rev-vdW-DF2 gives V2HfN3 (P21/m, No. 11) a density of states N(E) averaged over approximately E_F ± 0.4 eV of 0.499 states/eV per atom. LDA predicts that TlPdZrLi (P-43m, No. 215) has a density of states N(E) averaged over approximately E_F ± 0.4 eV of 0.345 states/eV per atom. r2SCAN gives Mn10Pd4CoFe (C2/m, No. 12) (remark: doubtful: it relaxed to a cell whose proportions differ from the given one's by over 8%) a density of states N(E) averaged over approximately E_F ± 0.4 eV of 0.607 states/eV per atom, a spin polarization near the Fermi level of -9.16 % and a largest atomic spin magnetic moment of 3.874 μB. r2SCAN gives AuLi4Mn (Cmmm, No. 65) (remark: not the ground state) a density of states N(E) averaged over approximately E_F ± 0.4 eV of 0.455 states/eV per atom and a largest atomic spin magnetic moment of 4.420 μB.